DFT results

ScInN<sub>2</sub>(010) surface (#12), 6.5 Å film / PBE / calculated E<sub>gap</sub> 0.36 eV
Li2SiO3 (Cmc21), (110) surface, 9.2 Å film / PBE (remark: doubtful: it includes the strain energy of another functional's geometry) / surface energy per unit area 1.50 J/m2
cubic ZrN(001) surface, 6.8 Å film / PET-OMat-S (machine-learned potential) / surface energy per unit area 1.15 J/m2
Al<sub>2</sub>O<sub>3</sub> (#58) / PBE / lattice constant a 4.709 Å / b-axis length 9.708 Å / cell parameter along the c axis 3.024 Å / crystal density 2.449 g cm⁻³ / average nearest-neighbor distance ⟨d<sub>NN</sub>⟩ 1.736 Å / shortest interatomic distance 1.686 Å; vs experimental value: Al2O3 (corundum, R-3c): density 3.98 g/cm³
Ba2SbVO6 (Pm) / revPBE / average DOS within approximately ±0.4 eV of the Fermi level 0.153 states/eV per atom / spin polarisation of the electronic states near the Fermi level 66.77 % / largest local spin magnetic moment μ<sub>spin</sub> 0.674 Bohr magnetons
Pb<sub>5</sub>Se<sub>4</sub>Te (#166) / r2SCAN / calculated minimum direct band gap 0.649 eV
cubic ReO<sub>3</sub> (#221), Ta<sub>Re</sub>, 11.1% Ta / r2SCAN / lattice constant a 3.779 Å / doped-site bond distance d<sub>avg</sub>, averaged over the 6 nearest neighbours 1.950 Å / relative change in volume per atom 1.104 %
Co<sub>3</sub>Ni<sub>2</sub>Si<sub>10</sub>(001) surface (#12), 8.0 Å film / LDA / average DOS within approximately ±0.2 eV of the Fermi level 0.489 states/eV per atom
SnSb<sub>2</sub>S<sub>2</sub>Te<sub>2</sub> (#166), Ag<sub>Sn</sub>, 25% Ag / LDA / average DOS within approximately ±0.4 eV of the Fermi level 0.325 states/eV per atom
In<sub>2</sub>PSb(11-20) surface (#160), 4.4 Å film / PBE+D3(BJ) / EA 3.57 eV
SnSi<sub>3</sub>Ge<sub>4</sub> (#115), neutral Si<sub>i</sub>, 32-atom cell / PBE / max. displacement of host atoms 0.167 Å
TiNbB<sub>2</sub>(010) surface (#38), 9.8 Å film / LDA / average DOS within approximately ±0.2 eV of the Fermi level 0.643 states/eV per atom